Within PET-OMat-S+D3(BJ) (machine-learned potential), monoclinic CdMg<sub>2</sub>Br<sub>6</sub> (space group C2/m, #12) (remark: without LO-TO splitting) is found to have a maximum zone-center phonon frequency (no LO-TO splitting) of 282 cm⁻¹.

Within DFT (PBEsol), Nb3Ti2Mo2 (space group R-3m) (remark: without LO-TO splitting) is found to have a maximum zone-center phonon frequency (no LO-TO splitting) of 245 cm⁻¹.

Within PET-OMat-S (machine-learned potential), orthorhombic Ga<sub>3</sub>Co<sub>5</sub> (space group Cmmm, #65) (remark: without LO-TO splitting) is found to have a maximum zone-center phonon frequency (no LO-TO splitting) of 280 cm⁻¹.

Hf2TaV3C4 (space group P-3m1) was studied in DFT (PBEsol) (remark: without LO-TO splitting), where its maximum zone-center phonon frequency (no LO-TO splitting) equals 668 cm⁻¹.

Within PET-OMat-S (machine-learned potential), TiWNi2Al4 (space group Pmm2) (remark: without LO-TO splitting) is found to have a maximum zone-center phonon frequency (no LO-TO splitting) of 377 cm⁻¹.

Within DFT (PBEsol), orthorhombic CuNiCoAl (space group Pmmm, #47) (remark: without LO-TO splitting) is found to have a maximum zone-center phonon frequency (no LO-TO splitting) of 355 cm⁻¹.

Within MACE-MPA-0 (machine-learned potential), Ag2HgSbTe4 (space group I-42m) (remark: without LO-TO splitting) is found to have a maximum zone-center phonon frequency (no LO-TO splitting) of 131 cm⁻¹.

trigonal Sc<sub>4</sub>Sb<sub>2</sub>BiP (space group P-3m1, #164) was studied in MACE-MPA-0 (machine-learned potential) (remark: without LO-TO splitting), where its maximum zone-center phonon frequency (no LO-TO splitting) equals 275 cm⁻¹.

monoclinic Al<sub>2</sub>Ga<sub>2</sub>P<sub>3</sub>Sb (space group Cm, #8) was studied in MACE-MPA-0+D3(BJ) (machine-learned potential) (remark: without LO-TO splitting), where its maximum zone-center phonon frequency (no LO-TO splitting) equals 435 cm⁻¹.

Within PET-MAD-S 1.6 (machine-learned potential), monoclinic Sn<sub>3</sub>TiS<sub>4</sub>Te<sub>4</sub> (space group C2, #5) (remark: without LO-TO splitting) is found to have a maximum zone-center phonon frequency (no LO-TO splitting) of 302 cm⁻¹.

Within MACE-MPA-0 (machine-learned potential), tetragonal MnCdO<sub>3</sub> (space group I4/mcm, #140) (remark: not the ground state; without LO-TO splitting) is found to have a maximum zone-center phonon frequency (no LO-TO splitting) of 516 cm⁻¹.

Within MACE-MPA-0 (machine-learned potential), rhombohedral Ga<sub>2</sub>Ti<sub>5</sub>C<sub>3</sub> (space group R-3m, #166) (remark: without LO-TO splitting) is found to have a maximum zone-center phonon frequency (no LO-TO splitting) of 659 cm⁻¹.